HSE06 hybrid DFT gives Mg2Ti2Au2AgZn (P-4m2, #115) a formation enthalpy of -0.28 eV atom⁻¹.
DFT (PBEsol) gives MoTa3Nb2C3 (P3m1, #156) a lowest ω_opt(Γ) (< 0 if imaginary) of 58.61 1/cm, an ab-plane electron-phonon resistivity at 300 K of 21.44 micro-ohm cm, a c-axis resistivity due to electron-phonon scattering at 300 K of 18.93 micro-ohm cm, an electron-phonon coupling parameter of 0.221 and an electron mean free path (EMFP) at 300 K of 12.19 nm.